interstitial H near the interface of amorphous SiO2 on amorphous InGaZnO4 (model 2), site in a-InGaZnO4 at 3.5 Å from interface no. 2, bound to 1 O in the +1 state and to 1 Ga plus 1 In in the -1 state; HSE06 (remark: one site in one model; shallow levels aren't counted; its depth differs with its charge); stable charge across the gap of amorphous InGaZnO4 1 e
V_O + 2 H near the a-HfO2/a-InGaZnO4 interface, d_int = 2.4 Å (in a-InGaZnO4, from interface #1); r2SCAN (remark: one site in one model; shallow levels aren't counted; the passivant doesn't stay bonded at the defect; includes a wider rearrangement of the stack); stable charge across the gap of amorphous InGaZnO4 4 e
oxygen-vacancy–hydrogen complex near the interface of an amorphous Al2O3 film on amorphous InGaZnO4, d_int = 0.7 Å (in a-InGaZnO4, from interface #2); r2SCAN (remark: one site in one model; shallow levels aren't counted; the passivant doesn't stay bonded at the defect); stable charge across the gap of amorphous InGaZnO4 3 e